Zr5N2 (P-1), neutral Zr monovacancy (site 1 of 3), 28-atom cell | r²SCAN | mean outward relaxation of the nearest neighbours around the defect 0.140 Å | maximum atomic displacement in the host lattice 0.190 Å
ScHf3N2 (P-3m1), neutral antisite Sc on the Hf sublattice, 36-atom cell | r²SCAN | mean outward relaxation of the nearest neighbours around the defect 0.020 Å | maximum atomic displacement in the host lattice 0.036 Å
Ti3TaN (Pm-3m), neutral N monovacancy, 40-atom cell | r²SCAN | mean outward relaxation of the nearest neighbours around the defect 0.022 Å | maximum atomic displacement in the host lattice 0.045 Å
Ta3Cu2 (I4/mmm), neutral Ta monovacancy (9-fold site), 25-atom cell | r²SCAN (remark: doubtful: the result may have an error that comes from the set-up or the analysis) | mean outward relaxation of the nearest neighbours around the defect -0.112 Å
MgV4O8 (Pm), neutral antisite Mg on the vanadium sublattice (site 4 of 4), 26-atom cell | r²SCAN | mean outward relaxation of the nearest neighbours around the defect 0.062 Å | maximum atomic displacement in the host lattice 0.282 Å
Ti2MnFeRh2Al2 (P-4m2), neutral Al monovacancy, 32-atom cell | r²SCAN (remark: doubtful) | mean outward relaxation of the nearest neighbours around the defect -0.071 Å | maximum atomic displacement in the host lattice 0.209 Å
Ba2CdH6 (I4/mmm), neutral Ba monovacancy, 45-atom cell | r²SCAN | mean outward relaxation of the nearest neighbours around the defect 0.260 Å | maximum atomic displacement in the host lattice 0.261 Å
AgH2SO5 (P-1), neutral H monovacancy (site 1 of 2), 36-atom cell | r²SCAN | mean outward relaxation of the nearest neighbours around the defect 0.083 Å | maximum atomic displacement in the host lattice 0.252 Å
Hf6TiC5N2 (Cm), neutral N monovacancy (next to 3 Hf and 3 Ti), 42-atom cell | r²SCAN | mean outward relaxation of the nearest neighbours around the defect 0.117 Å | maximum atomic displacement in the host lattice 0.170 Å
Sr4CaS5 (I4/mmm), neutral S monovacancy (next to 4 Ca and 2 Sr), 30-atom cell | r²SCAN | mean outward relaxation of the nearest neighbours around the defect 0.002 Å | maximum atomic displacement in the host lattice 0.083 Å
Ge10SiC (Cm), neutral Ge monovacancy (site 2 of 10), 36-atom cell | r²SCAN | mean outward relaxation of the nearest neighbours around the defect -0.330 Å | maximum atomic displacement in the host lattice 0.512 Å
In4Ga4Se7Te (P1), neutral Ga monovacancy (site 2 of 4), 32-atom cell | r2SCAN+D3(BJ) | mean outward relaxation of the nearest neighbours around the defect -0.587 Å | maximum atomic displacement in the host lattice 1.561 Å
Ti2Nb3CN4 (P-6m2), neutral Ti vacancy, 40-atom cell | r²SCAN | mean outward relaxation of the nearest neighbours around the defect 0.127 Å | maximum atomic displacement in the host lattice 0.435 Å
LaYGa2 (P4/mmm), neutral antisite Y on the Ga sublattice, 32-atom cell | r²SCAN | mean outward relaxation of the nearest neighbours around the defect 0.142 Å | maximum atomic displacement in the host lattice 0.319 Å
pyrochlore Ca2Sb2O7, neutral antisite Ca on the Sb sublattice, 44-atom cell | r²SCAN | mean outward relaxation of the nearest neighbours around the defect 0.245 Å | maximum atomic displacement in the host lattice 0.287 Å
Mo3RuFe8 (P3m1), neutral Fe monovacancy (site 2 of 4), 36-atom cell | r²SCAN (remark: doubtful) | mean outward relaxation of the nearest neighbours around the defect -0.166 Å | maximum atomic displacement in the host lattice 0.184 Å
MgRu6As4 (P-6m2), neutral Ru monovacancy (11-fold site), 33-atom cell | r²SCAN | mean outward relaxation of the nearest neighbours around the defect -0.048 Å | maximum atomic displacement in the host lattice 0.181 Å
KBa3Nb4O12 (P4/mmm), neutral Nb vacancy, 40-atom cell | r²SCAN | mean outward relaxation of the nearest neighbours around the defect 0.217 Å | maximum atomic displacement in the host lattice 0.292 Å
HfTi3Cu2 (P4mm), neutral Ti vacancy (12-fold site), 24-atom cell | r²SCAN | mean outward relaxation of the nearest neighbours around the defect -0.114 Å | maximum atomic displacement in the host lattice 0.311 Å
Ir6InAl (P4/mmm), neutral Ir-on-Al antisite, 32-atom cell | r²SCAN | mean outward relaxation of the nearest neighbours around the defect -0.009 Å | maximum atomic displacement in the host lattice 0.046 Å
Sr2CrNbO6 (C2/m), neutral Sr monovacancy, 30-atom cell | r²SCAN (remark: not the ground state) | mean outward relaxation of the nearest neighbours around the defect 0.054 Å | maximum atomic displacement in the host lattice 0.212 Å
CrNi14Ga (P4/mmm), neutral Ni monovacancy (site 2 of 5), 32-atom cell | r²SCAN | mean outward relaxation of the nearest neighbours around the defect -0.022 Å | maximum atomic displacement in the host lattice 0.035 Å
CaAu2 (Imma), neutral Ca monovacancy, 24-atom cell | r²SCAN | mean outward relaxation of the nearest neighbours around the defect -0.015 Å | maximum atomic displacement in the host lattice 0.149 Å
Pd5Zn (P-62m), neutral Zn monovacancy, 36-atom cell | r²SCAN | mean outward relaxation of the nearest neighbours around the defect -0.012 Å | maximum atomic displacement in the host lattice 0.021 Å
CaB2S4 (Cc), neutral S monovacancy (site 4 of 4), 42-atom cell | r²SCAN | mean outward relaxation of the nearest neighbours around the defect -0.466 Å | maximum atomic displacement in the host lattice 1.467 Å
HfCo4Ag (F-43m), neutral Ag-on-Hf antisite, 24-atom cell | r²SCAN | mean outward relaxation of the nearest neighbours around the defect -0.005 Å | maximum atomic displacement in the host lattice 0.021 Å
Rb4CaBr6 (R-3c), neutral Rb monovacancy (6-fold site), 44-atom cell | r²SCAN | mean outward relaxation of the nearest neighbours around the defect 0.025 Å | maximum atomic displacement in the host lattice 0.093 Å
HfZrN2O (I4mm), neutral Zr monovacancy, 25-atom cell | r²SCAN | mean outward relaxation of the nearest neighbours around the defect 0.094 Å | maximum atomic displacement in the host lattice 0.115 Å
YZnIn2 (P4/mmm), neutral In vacancy, 32-atom cell | r²SCAN | mean outward relaxation of the nearest neighbours around the defect -0.056 Å | maximum atomic displacement in the host lattice 0.204 Å
GaAl7N8 (Amm2), neutral Ga monovacancy, 64-atom cell | r²SCAN | mean outward relaxation of the nearest neighbours around the defect 0.058 Å | maximum atomic displacement in the host lattice 0.301 Å
HfSn4S3Se7 (P3m1), neutral Se vacancy (site 7 of 7), 45-atom cell | r2SCAN+D3(BJ) | mean outward relaxation of the nearest neighbours around the defect 0.062 Å | maximum atomic displacement in the host lattice 0.577 Å
Mg2Ni3Si (R-3m), neutral antisite Mg on the Ni sublattice, 24-atom cell | r²SCAN | mean outward relaxation of the nearest neighbours around the defect 0.065 Å | maximum atomic displacement in the host lattice 0.159 Å